Compound; Symmetry; Case; Method; Specific surface energy [J/m2]
Ba2As; I4/mmm; (101) facet; r2SCAN+rVV10; 0.51
NbO2; P21/c; (010) facet; r2SCAN; 1.18